formula; symmetry; system; functional; remark; result; measured
tetrataenite (NiFe); -; started as P4/mmm; PW91; -; "electronic DOS in a window of about ±0.2 eV centered on the Fermi energy 0.634 states/eV per atom; average Fermi velocity 4.520 10⁵ m/s; DOS spin polarization near EF -43.31 %; largest on-site spin moment 2.666 Bohr magnetons"; Fe0.5Ni0.5 (alloy, Fm-3m): ordered moment 2.6 μB (for Fe, neutron diffraction and magnetometry)
FeB-type YNi; Pnma; -; WC; -; electronic DOS in a window of about ±0.2 eV centered on the Fermi energy 0.747 states/eV per atom; -
RuNi6Al; P4/mmm; -; DFT-PBE; -; "electronic DOS in a window of about ±0.2 eV centered on the Fermi energy 1.081 states/eV per atom; DOS spin polarization near EF -19.53 %; largest on-site spin moment 1.298 Bohr magnetons"; -
VMoS2Te2; P-6m2; on the lattice of WMoS2Te2; PBE+D3(BJ); -; "electronic DOS in a window of about ±0.2 eV centered on the Fermi energy 0.582 states/eV per atom; DOS spin polarization near EF -40.46 %; largest on-site spin moment 0.590 Bohr magnetons"; -
B3 hafnium nitride; -; +2% biaxial strain in the (110) plane; DFT-PBE; -; "electronic DOS in a window of about ±0.2 eV centered on the Fermi energy 0.330 states/eV per atom; average Fermi velocity 7.322 10⁵ m/s"; -
Fe4Co3Ni; P4/mmm; -; DFT-PBEsol; -; "electronic DOS in a window of about ±0.2 eV centered on the Fermi energy 1.055 states/eV per atom; DOS spin polarization near EF -70.49 %; largest on-site spin moment 2.779 Bohr magnetons"; -
Hg2BiI; P3m1; -; DFT (r2SCAN); -; "electronic DOS in a window of about ±0.2 eV centered on the Fermi energy 0.399 states/eV per atom; average Fermi velocity 6.556 10⁵ m/s"; -
TaTi3Si4; Pmmm; -; DFT (r2SCAN); -; electronic DOS in a window of about ±0.2 eV centered on the Fermi energy 0.514 states/eV per atom; -
SrHg; Cmcm; -; DFT-PBEsol; -; "electronic DOS in a window of about ±0.2 eV centered on the Fermi energy 0.936 states/eV per atom; average Fermi velocity 3.530 10⁵ m/s"; -
W2IrCu; Pmm2; on the lattice of W2IrPt; PW91; -; "electronic DOS in a window of about ±0.2 eV centered on the Fermi energy 0.688 states/eV per atom; average Fermi velocity 3.893 10⁵ m/s"; -
ZrTi2Zn2Sn2; Fmmm; -; DFT-PBE; -; electronic DOS in a window of about ±0.2 eV centered on the Fermi energy 0.734 states/eV per atom; -
W4N3; I4/mmm; -; DFT-PBE; -; electronic DOS in a window of about ±0.2 eV centered on the Fermi energy 0.670 states/eV per atom; -
TaVSe5; I4mm; at 4 GPa; DFT-PBEsol; -; electronic DOS in a window of about ±0.2 eV centered on the Fermi energy 0.612 states/eV per atom; -
Co3NiSi2; Amm2; on the lattice of Co3NiAl2; DFT-PBE; -; "electronic DOS in a window of about ±0.2 eV centered on the Fermi energy 0.986 states/eV per atom; DOS spin polarization near EF -51.77 %; largest on-site spin moment 1.253 Bohr magnetons"; -
TiTaSi4; F222; -; DFT (r2SCAN); -; electronic DOS in a window of about ±0.2 eV centered on the Fermi energy 0.246 states/eV per atom; -
VFe2Co; P4/mmm; +1.5% uniaxial strain along [100]; DFT (r2SCAN); doubtful; "electronic DOS in a window of about ±0.2 eV centered on the Fermi energy 0.699 states/eV per atom; average Fermi velocity 3.266 10⁵ m/s; DOS spin polarization near EF -21.80 %; largest on-site spin moment 2.535 Bohr magnetons"; -
half-Heusler MgAuSn; F-43m; -1.2% uniaxial strain along [110]; PBE+D3+SOC; -; "electronic DOS in a window of about ±0.2 eV centered on the Fermi energy 0.335 states/eV per atom; average Fermi velocity 9.429 10⁵ m/s"; -
In4NAs3; R3m; +2.4% biaxial strain in the (10-10) plane, other dimensions held; DFT (LDA); -; "electronic DOS in a window of about ±0.2 eV centered on the Fermi energy 0.118 states/eV per atom; average of the two in-plane principal stresses (tension taken as positive) 3.427 GPa"; -
Hf4CN3; Cmmm; +0.75% uniaxial strain along [010]; DFT-PBEsol; -; "electronic DOS in a window of about ±0.2 eV centered on the Fermi energy 0.242 states/eV per atom; strain energy Es 1.161 meV per atom; uniaxial normal stress (compression negative) 4.124 GPa"; -
CsCl-type AgLa; Pm-3m; -; WC; -; "electronic DOS in a window of about ±0.2 eV centered on the Fermi energy 1.055 states/eV per atom; average Fermi velocity 4.744 10⁵ m/s"; -
B2 TiRu; Pm-3m; -; DFT-PBEsol; -; "electronic DOS in a window of about ±0.2 eV centered on the Fermi energy 0.254 states/eV per atom; average Fermi velocity 7.363 10⁵ m/s; melting point 2478 K"; melting point 2130 °C (B2, congruent, approximate)
PbSiBi2; R3m; -; DFT-PBEsol; -; electronic DOS in a window of about ±0.2 eV centered on the Fermi energy 0.419 states/eV per atom; -
WHfCN; R3m; -; DFT-PBE; -; "electronic DOS in a window of about ±0.2 eV centered on the Fermi energy 0.301 states/eV per atom; average Fermi velocity 6.680 10⁵ m/s"; -
InSrH3; Pm-3m; -; rVV10; -; electronic DOS in a window of about ±0.2 eV centered on the Fermi energy 0.330 states/eV per atom; -